{"formula": "MgTa3C4", "sg": "R-3m", "xc": "r²SCAN", "computed band gap [eV]": 0.00}
{"formula": "Be(OH)F", "sg": "Ima2", "xc": "r²SCAN", "computed band gap [eV]": 6.28}
{"formula": "chlorine azide", "sg": "Cmc21", "xc": "HSE06", "computed band gap [eV]": 3.83}
{"formula": "La3TiSb5", "sg": "P63/mcm", "xc": "HSE06", "computed band gap [eV]": 0.00}